DFT results

At the HSE06+D3 level, Sb$_2$SeTe$_2$ [P2$_1$/m, no. 11] shows a lattice parameter a of 7.285 Å, a unit-cell parameter b of 4.180 Å, a cell length c of 10.45 Å, a mass density of 6.207 g/cm^3, an average nearest-neighbor distance of 2.825 Å and a lattice angle β of the conventional cell of 103.7 deg.
According to DFT-PBEsol, HfPd$_2$In [P4/mmm, no. 123] has a mean density of states in a window of roughly ±0.4 eV centred on E$_F$ of 0.502 states/eV per atom.
At the TASK level, a two-dimensional structure of Hf$_3$Zr$_2$S$_4$Se$_6$ shows an electron affinity of 4.7 eV.
According to HSE12, a (100)-oriented surface of Sn$_4$GeTe$_5$ [I4, no. 79] (4.9 Å thick film) has an electron affinity of 3.6 eV.
According to r2SCAN+D3(BJ), a Te dopant on a Se site (Te$_{Se}$) (site 3 of 5) in NbMo$_3$S$_3$Se$_5$ [Cm, no. 8] (site fraction 1/10) has a substitution energy of 0.7 eV.
At the DFT (LDA) level, a neutral interstitial Ar atom (Ar$_{i}$) in Mg$_3$Sc$_4$Ru [P4/mmm, no. 123] (periodic cell with 32 atoms) shows a mean density of states in a window of roughly ±0.4 eV centred on E$_F$ of 0.863 states/eV per atom.
At the rMS-RPBEl level, Hf$_2$TiSe$_3$Te$_3$ [P3m1, no. 156] (remark: doubtful) shows a mean density of states in a window of roughly ±0.4 eV centred on E$_F$ of 0.259 states/eV per atom.
According to vdW-DF-C09, a (110)-oriented surface of Ba$_2$PoMnO$_6$ [Fm-3m, no. 225] (5.8 Å thick film) (remark: not the ground state) has a max. atomic spin moment m$_s$ of 2.472 μ_B.
According to DFT-PBEsol, neutral Si on the Fe site (Si$_{Fe}$) (site 3 of 6) in Fe$_{14}$CoSi [Cmmm, no. 65] (32-atom cell, chemical potentials of the pure elements) has an E$_f$ of -1.3 eV.
At the DD-RSH-CAM level, CsAgC$_2$ [P4$_2$/mmc, no. 131] shows a calculated max. energy gap near E$_F$ of 4.917 eV and a calculated E$_{LUMO}$ − E$_{HOMO}$ of 4.917 eV.
At the DFT-PBEsol level, rhombohedral K3P2RbZn [R3m, no. 160] (remark: doubtful) shows a mean clamped-ion dielectric constant of 4.745 and a static refractive index n(0) averaged over directions of 2.178.
At the PET-OMat-S (machine-learned potential) level, a neutral As-on-S antisite (next to 1 S) in a sheet of AsS2 (30-atom cell, S-rich) (remark: doubtful: it relaxed to a cell whose proportions differ from the given one's by over 8%) shows an E$_f$ of 0.9 eV.
According to DFT-PBEsol, dicobalt triselenide [R-3c, no. 167] has an average volume per atom of 16 Å^3/atom.
According to DFT-r2SCAN, a Sn dopant on a Te site (Sn$_{Te}$) in rock salt lead monotelluride (site fraction 1/16) has a lattice parameter a of 6.518 Å, an average of the 6 shortest interatomic distances from the doping site of 3.223 Å and a change in average atomic volume of -0.833 %.
At the DFT-r2SCAN level, an Au dopant on a Zn site (Au$_{Zn}$) (site 1 of 4) in Cd$_2$Zn$_4$S$_3$Se$_3$ [Pm, no. 6] (site fraction 1/8) shows a calculated max. energy gap near E$_F$ of 1.128 eV and a calculated E$_{LUMO}$ − E$_{HOMO}$ of 0.000 eV.
At the DFT-PBEsol level, Zr4IrRhCo2 [Amm2] shows a polycrystalline longitudinal sound velocity of 5.066 km/s, a speed of sound (shear waves, polycrystal) of 2.378 km/s and a Debye temperature from elastic constants of 310.7 K.
At the r2SCAN+rVV10 level, a (110)-oriented surface of VFeGa [I4mm, no. 107] (6.0 Å thick film) shows an electron work function of 4.8 eV.
At the r2SCAN+rVV10 level, an In dopant on a Ni site (In$_{Ni}$) in BaNi$_2$As$_2$O$_8$ [R-3, no. 148] (site fraction 1/8) (remark: doubtful: it includes the strain energy of another functional's geometry) shows a substitution energy of 0.8 eV.
At the DFT-PBEsol level, Au$_{12}$Ge [Im-3, no. 204] shows an average volume per atom of 17 Å^3/atom.
According to DFT-PBEsol, the (110) surface of Sc5CN4 [I4/m] (10.1 Å film) has a calculated band-gap energy of 0.0 eV.
At the DFT-r2SCAN level, BaSr3Sb4O14 [Amm2] shows a ΔH$_f$ of -2.3 eV per atom.
According to DFT-PBEsol, MgLaSn [I4/mmm, no. 139] has a bulk modulus K of 55 GPa.
At the MS1 level, a Hf dopant on an Y site (Hf$_{Y}$) (next to 2 Al and 6 Zn) in Y$_4$Zn$_3$Al [Pmmm, no. 47] (site fraction 1/16) (remark: doubtful: it includes the strain energy of another functional's geometry) shows a substitution energy of 0.8 eV.
At the DFT-PBEsol level, a (110)-oriented film of lanthanum monoantimonide (roughly 15 Å in thickness, outermost La sites occupied by Lu) shows a mean density of states in a window of roughly ±0.2 eV centred on E$_F$ of 0.577 states/eV per atom.
At the PBEsol+DMFT level, TiCrC [P-62m, no. 189] shows a largest screened d-shell local moment in the paramagnetic phase of 0.619 μ_B and a maximum instantaneous local moment of a d shell of 1.990 μ_B.
At the PET-OMAD-S (machine-learned potential) level, a (010)-oriented surface of RuRhPtAl$_3$ [Amm2, no. 38] (6.2 Å thick film) shows a surface energy of 2.1 J/m².
At the DFT-HSE06 level, the (10-10) surface of ScZrIn [P63/mmc] (13.0 Å film) (remark: doubtful: it includes the strain energy of another functional's geometry) shows a surface energy of 1.5 J/m².
At the DFT-r2SCAN level, a (010) film of TiPt2 (about 8 Å thick, with Ni for the outermost Pt) shows a net magnetic moment μ of 0.4 μ_B/atom.
At the HISS level, InGaAsSb [P222$_1$, no. 17] shows a calculated max. energy gap near E$_F$ of 0.424 eV and a calculated E$_{LUMO}$ − E$_{HOMO}$ of 0.424 eV.
According to MACE-MPA-0 (machine-learned potential), a (100)-oriented surface of lead disulfide [Pnnm, no. 58] (10.8 Å thick film) has a surface energy of 0.4 J/m².
According to r2SCAN+rVV10, a N dopant on a Se site (N$_{Se}$) (site 3 of 5) in NbW$_3$Se$_5$Te$_3$ [P3m1, no. 156] (site fraction 1/15) has a mean density of states in a window of roughly ±0.4 eV centred on E$_F$ of 0.319 states/eV per atom.
At the r2SCAN+rVV10 level, a (11-20)-oriented surface of TaFeB$_4$ [P6/mmm, no. 191] (7.7 Å thick film) shows a spin polarization near the Fermi level of -21.37 % and a max. atomic spin moment m$_s$ of 2.123 μ_B.